Computed values

Crystal & Symmetry & Method & Remark & Formation energy referenced to the Pbcm phases of PbO and PbS [meV atom⁻¹] \\
\hline
monoclinic Pb$_4$SO$_3$ & Pm, monoclinic & r2SCAN+rVV10 & doubtful: the cell and its end members may not have kept one structure & 162.8 \\